DFT results

Task: estimate the r2SCANh result for CdAlSbTe (space group Pca2$_{1}$, #29).
Answer: average volume per atom 32 A^3/atom

Q: What does DFT-r2SCAN give for TaRu$_{4}$Ga$_{3}$ (space group I4/mmm, #139)?
A: The average volume per atom is 14 A^3/atom.